DFT results

According to DFT-r2SCAN, PbCaBa (#62) (at T = 600 K) has a lattice thermal conductivity (κl) along [100] of 0.67 W/m-K, a lattice contribution to the b-axis thermal conductivity of 0.92 W/m-K and a lattice thermal conductivity along the c axis of 0.72 W/m-K.